| crystal | space group | case | functional | remark | IP [eV] |
|---|---|---|---|---|---|
| ScAgSnS3 | Cmcm | (010) surface, 20.5 Å film | HISS | - | 5.65 |
| CsRbPdSe2 | Imm2 | (010) face, 15.2 Å thick | r2SCAN | - | 4.00 |
| ordered Sc2CS0.5Se0.5 | P-6m2 | (11-20) face, 5.2 Å thick | PBEsol | - | 4.01 |
| ordered AlAs0.5Sb0.5 | P3m1 | (11-20) face, 8.3 Å thick | PBEsol | - | 5.15 |
| BiSb3S2Te4 | Pm | sheet, 1 layer | r²SCAN+D3(BJ) | doubtful | 5.21 |
| MgLa2P2 | P4/mbm | (101) face, 10.6 Å thick | OFR2 | - | 3.03 |
| CoSb2O3Br2 | - | free-standing 2D crystal | PBEsol+U | not the ground state | 5.85 |
| Li2BrI | Cm | (010) surface, 10.8 Å film | HLE16 | - | 7.89 |
| Na2ZnPH | P21/m | (100) face, 12.0 Å thick | r2SCAN | - | 2.24 |
| ordered Cd0.8Zn0.2S0.8Se0.2 | Imm2 | (010) face, 8.1 Å thick | HSE06 | - | 6.36 |
| ScTaCo2Bi2 | Pmn21 | (100) face, 4.3 Å thick | HISS+SOC | - | 4.33 |
| mcbirneyite (copper(II) orthovanadate) | - | (001) face, 6.1 Å thick | HSE06 | - | 7.76 |
| BaGeOsO6 | P312 | (11-20) surface, 10.3 Å film | r2SCAN | - | 5.65 |
| HgZn2Se2Te | P3m1 | (11-20) face, 8.4 Å thick | r²SCAN+rVV10 | - | 5.69 |
| ordered Cd0.25Zn0.75Se0.5Te0.5 | P3m1 | (11-20) face, 6.3 Å thick | LDA | - | 5.75 |
| orthorhombic calcium ferrate(IV) | - | (100) face, 5.3 Å thick | r2SCAN | - | 6.08 |
| AcLaS4 | Cm | (010) face, 7.7 Å thick | PBEsol | - | 4.39 |
| LiZnCl3 | Cmc21 | free-standing 2D crystal, 1L nanosheet | HSE03 | - | 8.64 |
| Zr2N2O | I4/mmm | (100) face, 6.0 Å thick | HISS | - | 5.60 |
| MgH2OCl2 | Pnma | (100) face, 8.8 Å thick | BLYP | - | 6.79 |
| ordered Cd0.2Zn0.8Se0.4Te0.6 | Cm | (010) face, 8.5 Å thick | vdW-DF2 | - | 5.67 |
| YScIn2N4 | P21/m | (010) face, 8.3 Å thick | HISS | - | 4.59 |
| magnesium monosulfide (MgS) | P42/mnm | (100) face, 10.2 Å thick | HSE12 | - | 7.57 |
| Cs2SiH6 | Fm-3m | (110) surface, 5.9 Å film | LDA | - | 3.76 |